First-principles data

Task: estimate the DFT (r2SCAN) result for Rb2PdGeO4 (P42/m).
Answer: net magnetic moment μ 0.0 Bohr magnetons per atom

Task: estimate the DFT (r2SCAN) result for Pt4ZnGa4Si3 (P-42m, No. 111).
Answer: net magnetic moment μ 0.0 Bohr magnetons per atom

Q: What does DFT (PBEsol) give for NbTc2Si (P42/n)?
A: The net magnetic moment μ is 0.0 Bohr magnetons per atom.

Task: estimate the DFT (r2SCAN) result for Cs2Cd2O3 (P21/m, No. 11).
Answer: net magnetic moment μ 0.0 Bohr magnetons per atom

Task: estimate the HSEsol result for Tl3InTiGeO10 (P21/m).
Answer: net magnetic moment μ 0.0 Bohr magnetons per atom

Task: estimate the DFT (r2SCAN) result for LaThB4C2 (Pbam).
Answer: net magnetic moment μ 0.0 Bohr magnetons per atom

Task: estimate the DFT (r2SCAN) result for TiRe4Si5 (Cmmm, No. 65).
Answer: net magnetic moment μ 0.0 Bohr magnetons per atom

Q: What does DFT (r2SCAN) give for CuTa15Si6N24 (P-62m, No. 189)?
A: The net magnetic moment μ is 0.0 Bohr magnetons per atom.

Q: What does hybrid DFT (HSE06) give for BaCu10MnSb4S13 (Fmm2)?
A: The net magnetic moment μ is 0.2 Bohr magnetons per atom.

Q: What does DFT (r2SCAN) give for AgTcO3 (R-3c, No. 167)?
A: The net magnetic moment μ is 0.0 Bohr magnetons per atom.

Task: estimate the DFT (r2SCAN) result for Sr2CoScPO3 (P4/nmm, No. 129) (remark: the magnetic order is undecided).
Answer: net magnetic moment μ 0.1 Bohr magnetons per atom

Task: estimate the DFT (r2SCAN) result for LaBi3O6 (Ia-3, No. 206).
Answer: net magnetic moment μ 0.0 Bohr magnetons per atom

Task: estimate the hybrid DFT (HSE06) result for MgSi4O9 (P-1).
Answer: net magnetic moment μ 0.0 Bohr magnetons per atom

Q: What does DFT (r2SCAN) give for Ru8BeGa23 (C2/m, No. 12)?
A: The net magnetic moment μ is 0.0 Bohr magnetons per atom.

Q: What does DFT (r2SCAN) give for Li2Al2W3TeO16 (P1, No. 1)?
A: The net magnetic moment μ is 0.0 Bohr magnetons per atom.

Q: What does DFT (PBEsol) give for CaHf8Zr12Nb6N27 (Fm-3m, No. 225)?
A: The net magnetic moment μ is 0.0 Bohr magnetons per atom.

Q: What does r²SCAN+rVV10 give for Cs2LiAlAsP (P-1, No. 2)?
A: The net magnetic moment μ is 0.0 Bohr magnetons per atom.

Q: What does r²SCAN+rVV10 give for CsTa4Te8 (P-6m2, No. 187)?
A: The net magnetic moment μ is 0.0 Bohr magnetons per atom.

Task: estimate the DFT (r2SCAN) result for KPt2 (Fd-3m, No. 227).
Answer: net magnetic moment μ 0.0 Bohr magnetons per atom

Task: estimate the DFT (r2SCAN) result for Na2SrMg(PO4)2 (C2/c, No. 15).
Answer: net magnetic moment μ 0.0 Bohr magnetons per atom

Task: estimate the DFT (r2SCAN) result for ordered W2Ge0.5Si2.5 (Pmma, No. 51).
Answer: net magnetic moment μ 0.0 Bohr magnetons per atom

Task: estimate the hybrid DFT (HSE06) result for Hf2GeAsS4 (P-3m1, No. 164).
Answer: net magnetic moment μ 0.0 Bohr magnetons per atom

Q: What does r²SCAN+rVV10 give for W7Sb4S14 (P-3, No. 147)?
A: The net magnetic moment μ is 0.0 Bohr magnetons per atom.

Task: estimate the r²SCAN+rVV10 result for Al4SeS3 (P63/mmc).
Answer: net magnetic moment μ 0.0 Bohr magnetons per atom

Q: What does BEEF-vdW give for V2Re (I4/mmm, No. 139)?
A: The net magnetic moment μ is 0.0 Bohr magnetons per atom.

Task: estimate the DFT (r2SCAN) result for Li29Mg2O(CN2)15(NH2) (Cm, No. 8).
Answer: net magnetic moment μ 0.0 Bohr magnetons per atom

Task: estimate the DFT (r2SCAN) result for Ba3Ta2VO9 (P-3m1, No. 164).
Answer: net magnetic moment μ 0.0 Bohr magnetons per atom

Task: estimate the hybrid DFT (HSE06) result for CaMg3S4 (Pmn21, No. 31).
Answer: net magnetic moment μ 0.0 Bohr magnetons per atom

Q: What does DFT (r2SCAN) give for SrMgO2 (Pnma, No. 62)?
A: The net magnetic moment μ is 0.0 Bohr magnetons per atom.

Q: What does HSE06+D3 give for Ag2CdSiTe3Se (Cm, No. 8)?
A: The net magnetic moment μ is 0.0 Bohr magnetons per atom.

Q: What does DFT (r2SCAN) give for ZrRhIr2Au2 (C2/m, No. 12)?
A: The net magnetic moment μ is 0.0 Bohr magnetons per atom.

Q: What does HSE06+D3 give for HfS2 (R-3m, No. 166)?
A: The net magnetic moment μ is 0.0 Bohr magnetons per atom.